PET-OMat-S (machine-learned potential) run on CuAlTe2 (copper aluminum ditelluride) (P42/m, #84) finished: lowest zone-center optical phonon frequency (negative if imaginary) = 33.70 cm^-1